HISS run on InGaY4As6 [Cm] finished: calculated band gap Eg = 0.19 eV
r2SCAN+SOC run on CaPtN [No. 131], +3% biaxial strain parallel to (110) finished: calculated band gap Eg = 0.00 eV
r2SCAN run on RbAsS2 [Cc], +2% biaxial strain in the (010) plane, other dimensions held finished: calculated band gap Eg = 2.24 eV
PBEsol+DMFT run on Fe2Ga2S5 [No. 164] (remark: not the ground state) finished: calculated band gap Eg = 0.31 eV